Simulation summary

compound & symmetry & case & theory & remark & electron band mass [m_0] \\
\hline
trigonal AlGaIn2N4 & P3m1 & +2.4% axial strain in the [0001] direction & DFT-PBEsol & doubtful: the gap is so narrow that the bands may be inverted & 0.06 \\